First-principles data

With DFT-HSE06, we obtain for MgYPdAg in F-43m, No. 216 a calculated Eg of 0.00 eV.
With SCAN0, we obtain for NaBaIrH6 in F-43m, No. 216 a calculated maximum bandgap in the neighbourhood of the Fermi energy of 5.505 eV and a calculated energy gap between occupied and unoccupied states of 5.505 eV.
With DFT-r2SCAN, we obtain for Cr3Rh5 in Amm2, No. 38 (remark: doubtful) a compression modulus of 183 GPa.
With DFT-PBEsol, we obtain for the (100) surface of Np2Pt2In in P4/mbm (7.6 Å film) (remark: not the ground state) a work function of 3.25 eV.
With r2SCAN+rVV10, we obtain for Sc5ZrRh6 in Cmmm a density of states N(E) averaged over approximately EF ± 0.4 eV of 0.468 states/eV per atom.
With DFT-PBEsol, we obtain for Pb_Sb in BaSrAgSb in F-43m, No. 216 (1-in-8 replacement) (remark: doubtful) a substitutional energy of 0.97 eV.
Calculations on neutral Vac_S (next to 1 Mo and 2 Ta) in Ta2MoVS8 in Pmm2, No. 25 (24-atom supercell) with DFT-r2SCAN yield a density of states N(E) averaged over approximately EF ± 0.4 eV of 0.311 states/eV per atom, a spin polarisation near the Fermi level of -20.43 %, a total spin moment ms of the cell of 4.863 μ_B and a largest atomic spin magnetic moment of 1.304 μ_B.
With DFT-HSE06, we obtain for a sheet of ScInTe3 in Cmc21 (2 layers) an ionisation energy of 5.63 eV.
Calculations on the (010) face of Sr2Bi2O2Se3 in C2/m, No. 12 (film 8.1 angstroms in thickness) with rev-vdW-DF2 yield an EA of 3.09 eV.
Calculations on the (100) face of Ga4AlPSb4 in Imm2, No. 44 (film 4.2 angstroms in thickness) with DFT-r2SCAN yield an ionisation energy of 4.95 eV.
With DFT-PBEsol, we obtain for the (11-20) face of CaCu2Al in R-3m, No. 166 (film 12.6 angstroms in thickness) a density of states N(E) averaged over approximately EF ± 0.2 eV of 0.573 states/eV per atom.
With rVV10, we obtain for a freestanding sheet of MgBrAt in C2/m, No. 12 (2-layer-thick film) an EA of 3.34 eV.
Calculations on a neutral Zr interstitial in ZrIrIn5 in P4/mmm (28-atom cell) with vdW-DF2 yield a density of states N(E) averaged over approximately EF ± 0.4 eV of 0.487 states/eV per atom.
Calculations on Cr_Si in Zr2Si in I4/mcm, No. 140 (1-in-8 replacement) with BEEF-vdW yield a density of states N(E) averaged over approximately EF ± 0.4 eV of 0.850 states/eV per atom.
Calculations on Y_Lu in LiLuC2O6 in R-3, No. 148 (1-in-4 replacement) with DFT-HSE06 yield a calculated maximum bandgap in the neighbourhood of the Fermi energy of 6.537 eV and a calculated energy gap between occupied and unoccupied states of 6.537 eV.
Calculations on neutral Te_In in CuInTe2 in R3m, No. 160 (relative to the pure elements, supercell of 28 atoms) with DFT-r2SCAN yield a defect formation energy of 1.87 eV.